Simulation summary

TaVWSi6 [Fmm2] / HSE06 (remark: doubtful: it includes the strain energy of another functional's geometry) / formation enthalpy: -0.41 eV per atom
Ag1 As1 Y1 [P-6m2] / r2SCAN / formation enthalpy: -0.79 eV per atom
Ni2 Ti1 [Fd-3m] / HSE06 / formation enthalpy: -0.22 eV per atom
Cu4 Lu4 O4 S1 Se3 [P4mm] / optB86b-vdW (remark: doubtful: it includes the strain energy of another functional's geometry) / formation enthalpy: -2.04 eV per atom